Computed values

Within r2SCAN molecular dynamics, the nitrogen recoil atom in AlN (aluminum nitride) (space group P6_3mc, no. 186) (B4 (wurtzite) structure, knock-on atom with 4 bonds to Al, 192-atom box at 0 K, knock-on direction [0.11 0.08 -0.19 -1], 10° from aiming at a first neighbour, Al atom at forward distance 1.9 Å and lateral offset 0.3 Å, one simulation with 51.4 eV initial kinetic energy) is found to have an E_kin of the PKA at 25.98 fs of 3.65 eV, an E_kin of the PKA at 38.71 fs of 1.02 eV, an E_kin of the PKA at 60.47 fs of 0.09 eV, an E_kin of the PKA at 87.43 fs of 0.18 eV, an E_kin of the PKA at 129.59 fs of 0.35 eV and an E_kin of the PKA at 196.27 fs of 0.22 eV.
Within r2SCAN+rVV10, aniline adsorbed on bare α-quartz SiO2(0001), closed by siloxane bridges (molecular adsorbate, areal density 0.70 nm⁻²) is found to have a minimum non-bonding separation of adsorbate N from surface Si of 3.24 angstrom.